DFT results

ordered Ta$_{0.5}$Nb$_{0.5}$Rh$_3$ in P4/mmm, tetragonal, (001) plane strained biaxially by -4.5%; r²SCAN; out-of-plane strain normal to (001) 4.201 %
TeI$_4$ in I4$_1$/amd, tetragonal, (001) plane strained biaxially by +2.4%; HSE06+D3; out-of-plane strain normal to (001) -1.756 %